First-principles data

- Zn4SeS3 (space group P-43m), interstitial Mo, an ordered alloy: HSE06 (remark: a lower state may be missing; this method missed its lab check on levels) zero phonon line (hole capture at charge +1) 1.63 eV, relaxation energy (hole capture at charge +1) 0.30 eV, mean phonon energy (hole capture at charge +1) 28 meV, lower bound on the Huang Rhys factor (hole capture at charge +1) 10.7, classical barrier to nonradiative capture (hole capture at charge +1) 1.48 eV, emission peak if radiative (hole capture at charge +1) 1.33 eV
- theta-Al2O3 (space group C2/m), Hf on Al's site next to a vacancy of Al, charge -1, spin 1/2, on the Al site with 4 O at a mean 1.77 Å and the Al site with 6 O at a mean 1.93 Å, about Cs symmetry, nucleus: O with 4 Al at 1.80 to 2.07 Å, 2.62 Å from the atom with the most spin, mean of 2 alike: r2SCAN on HSE06 geometries quadrupole coupling eQVzz/h of ¹⁷O -0.90 MHz, net spin on the atom (in its Voronoi cell) 0.036 electrons
- a 4-atom Al cluster on bare Si(100), with buckled dimers (p(2×2)), unreacted with the surface: rev-vdW-DF2 (remark: the same calculation in r2SCAN+rVV10 missed its lab check) energy of the heaped or upright form less the flat-lying form 1.68 eV
- nickel replacing aluminum at a Σ9 (221)/[1-10] symmetrical tilt grain boundary in RuAl with the CsCl structure, 1.25 solute atoms per nm²: RPBE (remark: not checked against measurements) segregation energy from the same sort of site in bulk RuAl (negative if bound) (most stable site) -0.22 eV